First-principles data

According to rVV10, neutral antisite Mo on the Te sublattice in WMoS2Te2 (No. 187) (biaxial ε∥ = -1.6%, (0001) plane in the ordered lattice's basis, cell size 24 atoms) has a mean outward displacement of first-shell atoms from the defect site of -0.173 Å and a maximum host-atom displacement of 0.194 Å.
According to rSCAN, a (100) slab of HfSnO4 (No. 65) (10.1 Å thick film) has an E_vac − E_VBM of 7.60 eV.
According to PBE0@PBE, a sheet of Hf2S3Se (Cm) (3 layers) has a calculated energy gap of 2.42 eV.
At the MACE-MPA-0 (machine-learned potential) level, NiAg3Al6 (No. 164) shows a formation energy per atom of -0.10 eV atom⁻¹.